Calculated properties

According to r2SCAN, monoclinic TiGeO4 [C2/m] (C2/m site ordering, fraction of unlike pairs = 25%) has an a of 10.05 angstrom, a lattice constant b of 3.772 angstrom, a unit-cell parameter c of 7.473 angstrom, a D_calc of 4.666 g/cm^3, an average nearest-neighbor distance of 1.897 angstrom and an interaxial angle β in the conventional cell of 112.1 °.
According to PBEsol, CoCu3 [Pm-3m] has a wavenumber of the lowest-lying optical phonon at the Brillouin zone centre (negative if imaginary) of 178.7 1/cm.
According to rSCAN, cubic Co2NbSi [Fm-3m] has an E_f of -0.37 eV/atom.
According to HSE06, Ag3AlGa2S6 [P31c] has a D_calc of 5.043 g/cm^3, an average nearest-neighbor distance of 2.420 angstrom, an a of 6.155 angstrom and a unit-cell parameter c of 13.70 angstrom.